Compound; Symmetry; Theory; Result
Ba2Gd(CO3)2F3; Pbcn, no. 60; r2SCAN; "C 2p orbital occupancy per atom 1.4; VBM-referenced center of mass of the occupied C 2p partial DOS -5.64 eV; O 2p orbital occupancy per atom 4.8; VBM-referenced center of mass of the occupied O 2p partial DOS -2.85 eV; F 2p orbital occupancy per atom 5.7; VBM-referenced center of mass of the occupied F 2p partial DOS -2.92 eV"
Sc2Mn4Cu3C3; C2/c; r2SCAN; "Sc 3d orbital occupancy per atom 1.9; barycentre of the filled part of the Sc 3d band referenced to the Fermi energy -2.85 eV; Mn 3d orbital occupancy per atom 5.7; barycentre of the filled part of the Mn 3d band referenced to the Fermi energy -2.80 eV; Cu 3d orbital occupancy per atom 9.7; barycentre of the filled part of the Cu 3d band referenced to the Fermi energy -3.14 eV"
Ca2CuGa3; Pmm2; r2SCAN; "Cu 3d orbital occupancy per atom 9.8; barycentre of the filled part of the Cu 3d band referenced to the Fermi energy -3.01 eV; Ga 4s orbital occupancy per atom 1.3; barycentre of the filled part of the Ga 4s band referenced to the Fermi energy -6.38 eV; Ga 4p orbital occupancy per atom 2.7; barycentre of the filled part of the Ga 4p band referenced to the Fermi energy -2.28 eV"
Pr2Zn3Ge6; Cmcm, no. 63; r2SCAN; "Pr 5d orbital occupancy per atom 2.4; barycentre of the filled part of the Pr 5d band referenced to the Fermi energy -3.06 eV; Zn 3d orbital occupancy per atom 9.9; barycentre of the filled part of the Zn 3d band referenced to the Fermi energy -7.99 eV; Ge 4s orbital occupancy per atom 1.4; barycentre of the filled part of the Ge 4s band referenced to the Fermi energy -8.88 eV"
La2Pt3AuGe4; P-4m2, no. 115; r2SCAN; "La 5d orbital occupancy per atom 2.2; barycentre of the filled part of the La 5d band referenced to the Fermi energy -2.74 eV; La 4f orbital occupancy per atom 0.2; barycentre of the filled part of the La 4f band referenced to the Fermi energy -2.07 eV; Pt 5d orbital occupancy per atom 8.9; barycentre of the filled part of the Pt 5d band referenced to the Fermi energy -3.86 eV"
LiO3; Imm2, no. 44; r2SCAN; "O 2p orbital occupancy per atom 4.0; VBM-referenced center of mass of the occupied O 2p partial DOS -4.02 eV"
C2H7N4NaO2; Pnma, no. 62; r2SCAN+rVV10; "C 2p orbital occupancy per atom 2.8; VBM-referenced center of mass of the occupied C 2p partial DOS -3.91 eV; O 2p orbital occupancy per atom 5.1; VBM-referenced center of mass of the occupied O 2p partial DOS -3.10 eV; N 2p orbital occupancy per atom 3.3; VBM-referenced center of mass of the occupied N 2p partial DOS -2.81 eV"
YAm4N5; I4/m, no. 87; r2SCAN; "Y 4d orbital occupancy per atom 1.4; barycentre of the filled part of the Y 4d band referenced to the Fermi energy -2.58 eV; Am 6d orbital occupancy per atom 1.5; barycentre of the filled part of the Am 6d band referenced to the Fermi energy -2.71 eV; Am 5f orbital occupancy per atom 6.3; barycentre of the filled part of the Am 5f band referenced to the Fermi energy -0.75 eV"
Sr2Rh2Si; C2/c; r2SCAN; "Rh 4d orbital occupancy per atom 8.7; barycentre of the filled part of the Rh 4d band referenced to the Fermi energy -2.20 eV; Si 3p orbital occupancy per atom 2.9; barycentre of the filled part of the Si 3p band referenced to the Fermi energy -3.35 eV"
Y8ZnTe4S3; R-3m, no. 166; r2SCAN+rVV10; "Y 4d orbital occupancy per atom 2.2; barycentre of the filled part of the Y 4d band referenced to the Fermi energy -3.01 eV; Zn 3d orbital occupancy per atom 9.9; barycentre of the filled part of the Zn 3d band referenced to the Fermi energy -7.16 eV; Te 5s orbital occupancy per atom 1.6; barycentre of the filled part of the Te 5s band referenced to the Fermi energy -12.47 eV"
Ba3YTc2O9; P63/mmc, no. 194; r2SCAN; "Ba 5p orbital occupancy per atom 5.9; barycentre of the filled part of the Ba 5p band referenced to the Fermi energy -12.22 eV; Y 4d orbital occupancy per atom 1.3; barycentre of the filled part of the Y 4d band referenced to the Fermi energy -3.90 eV; Tc 4d orbital occupancy per atom 4.7; barycentre of the filled part of the Tc 4d band referenced to the Fermi energy -4.17 eV"
La8Ga2Sn; C2/m; r2SCAN; "Ga 4p orbital occupancy per atom 2.0; barycentre of the filled part of the Ga 4p band referenced to the Fermi energy -1.37 eV; Sn 5s orbital occupancy per atom 1.4; barycentre of the filled part of the Sn 5s band referenced to the Fermi energy -7.10 eV; Sn 5p orbital occupancy per atom 2.8; barycentre of the filled part of the Sn 5p band referenced to the Fermi energy -1.88 eV"
Sc2NiSn2; C2/m, no. 12; r2SCAN; "Sc 3d orbital occupancy per atom 1.9; barycentre of the filled part of the Sc 3d band referenced to the Fermi energy -1.83 eV; Ni 3d orbital occupancy per atom 8.9; barycentre of the filled part of the Ni 3d band referenced to the Fermi energy -2.06 eV; Sn 5s orbital occupancy per atom 1.4; barycentre of the filled part of the Sn 5s band referenced to the Fermi energy -8.00 eV"
KInSiF6; P312, no. 149; r2SCAN; "K 3p orbital occupancy per atom 6.0; VBM-referenced center of mass of the occupied K 3p partial DOS -11.16 eV; In 5s orbital occupancy per atom 1.9; VBM-referenced center of mass of the occupied In 5s partial DOS -0.66 eV; In 5p orbital occupancy per atom 0.3; VBM-referenced center of mass of the occupied In 5p partial DOS -4.02 eV"
LaNiIrSnP; P4/nmm, no. 129; r2SCAN; "La 5d orbital occupancy per atom 2.3; barycentre of the filled part of the La 5d band referenced to the Fermi energy -3.02 eV; La 4f orbital occupancy per atom 0.2; barycentre of the filled part of the La 4f band referenced to the Fermi energy -2.05 eV; Ni 3d orbital occupancy per atom 8.8; barycentre of the filled part of the Ni 3d band referenced to the Fermi energy -2.32 eV"
Ni4GeSi; Pnma; r2SCAN; "Si 3p orbital occupancy per atom 3.1; barycentre of the filled part of the Si 3p band referenced to the Fermi energy -4.83 eV"